{"formula": "InGaZnO4 with an amorphous structure", "case": "O atom (bonded to 1 In and 3 Zn at 1.95 to 2.08 Å), undefected host, quenched structure no. 5", "xc": "HSE06 on r2SCAN geometries", "remark": "such values missed their lab check; a learned potential made the glass; the sign means little, as η is near 1", "quadrupole coupling C_Q of ¹⁷O [MHz]": -2.37}